{"compound": "a shorted capacitor of tetragonal (P4mm) PbZr0.5Ti0.5O3 (001) between V(001) electrodes", "system": "16 cation planes thick, ending in (Zr,Ti)O2 below and PbO above, ordered alloy, bcc V strained to fit the film, single domain, polarized toward the top interface, planes counted from the interface that the polarization points away from", "method": "r2SCAN+rVV10", "remark": "not checked against measurements; the electrode is strained by up to 5.3%", "out-of-plane polar cation-anion offset in cation plane 1 [Å]": 0.45, "out-of-plane polar cation-anion offset in cation plane 2 [Å]": 0.51, "out-of-plane polar cation-anion offset in cation plane 3 [Å]": 0.38, "out-of-plane polar cation-anion offset in cation plane 4 [Å]": 0.51, "out-of-plane polar cation-anion offset in cation plane 5 [Å]": 0.38, "out-of-plane polar cation-anion offset in cation plane 6 [Å]": 0.51}
{"compound": "a shorted capacitor of tetragonal (P4mm) BaTiO3 (001) between Pt(001) electrodes", "system": "17 cation planes thick, ending in BaO, fcc Pt strained to fit the film, abrupt single-domain model, with Ca in place of all the outermost cations at its top interface, polarized away from the top interface, reached by spontaneous reversal from the opposite polarity, planes counted from the interface that the polarization points away from", "method": "r2SCAN+rVV10", "remark": "not checked against measurements", "out-of-plane polar cation-anion offset in cation plane 1 [Å]": 0.47, "out-of-plane polar cation-anion offset in cation plane 2 [Å]": 0.11, "out-of-plane polar cation-anion offset in cation plane 3 [Å]": 0.18, "out-of-plane polar cation-anion offset in cation plane 4 [Å]": 0.14, "out-of-plane polar cation-anion offset in cation plane 5 [Å]": 0.14, "out-of-plane polar cation-anion offset in cation plane 6 [Å]": 0.15}
{"compound": "a shorted capacitor of polar (Pca21) Hf0.5Zr0.5O2 (111) between Ir(111) electrodes", "system": "6 cation planes thick, ordered alloy, fcc Ir strained to fit the film, abrupt single-domain model, polarization counted from cubic fluorite, with 1/2 F added for each outermost cation at its top interface, polarized away from the top interface, planes counted from the interface that the polarization points away from", "method": "r2SCAN+rVV10", "remark": "not checked against measurements", "out-of-plane polar cation-anion offset in cation plane 1 [Å]": 0.38, "out-of-plane polar cation-anion offset in cation plane 2 [Å]": 0.16, "out-of-plane polar cation-anion offset in cation plane 3 [Å]": 0.16, "out-of-plane polar cation-anion offset in cation plane 4 [Å]": 0.17, "out-of-plane polar cation-anion offset in cation plane 5 [Å]": 0.16, "out-of-plane polar cation-anion offset in cation plane 6 [Å]": 0.22}